First-principles data

Within r²SCAN+SOC, IrSi (P21/c) is found to have a N(E) within ~0.2 eV of EF of 0.091 states/eV per atom.